Computed values

Compound & Space group & System & Theory & Remark & Result \\
\hline
low-density amorphous InGaZnO$_{4}$ (5.53 g/cm³) & - & O atom (bonded to 2 In and 1 Ga; 3.24 Å from the defect) at an O vacancy holding one H (charge +1; as H on metal; the missing O was bonded to 2 In and 1 Ga; nearest metals In at 2.1 Å, In at 2.2 Å, Ga at 2.9 Å, Zn at 3.8 Å and Zn at 4.1 Å) & DFT-r2SCAN & not checked against measurements; a learned potential made the glass; without the cell's charged background, about 0.2 eV higher per unit of positive charge; with the core hole its sign may differ & initial-state O 1s binding-energy shift (relative to its element's mean in the defect-free film) -0.28 eV; initial-state O 1s binding-energy shift (relative to the same atom without the defect) 0.00 eV \\
alpha-quartz SiO$_{2}$ & P3$_{2}$21 & point defect Si$_\text{i}$, M$_{tot}$ = 0 μ_B at q = +4, M$_{tot}$ = 1 μ_B at q = +3, metastable state at q = +4 & DFT-HSE06 & one charge is never the lowest (negative U); an unsure charge correction & mass-weighted displacement ΔQ between the charge states (+4/+3) 8.53 amu^½ Å; largest displacement of an atom between the charge states (+4/+3) 0.69 Å \\
TiN (100) surface, bare before adsorption, with 11.2 × 10¹⁴ Br atoms/cm² adsorbed & - & reaction Br(g) → Br(surface), cell area 0.71 nm² & rev-vdW-DF2//r²SCAN+rVV10 & not checked against measurements; a rebuilt layer, which a real surface needn't reach & mean reaction energy (from zero up to this coverage) -2.60 eV \\
reaction [Zr(O$_{2}$)(OH)$_{2}$(H$_{2}$O)$_{2}$](aq) ⇌ [Zr(O$_{2}$)(OH)$_{3}$(H$_{2}$O)]⁻(aq) + H⁺(aq) & - & ligand, in any protonation state: peroxide & ωB97M-V/SMD//B3LYP-D4 with no outer waters and a literature proton hydration energy & this method missed its lab check; the method's mean absolute error on like measurements is 4.1 log units & pKa at 25 °C 5.8; standard Gibbs energy of reaction at 25 °C 33.4 kJ/mol \\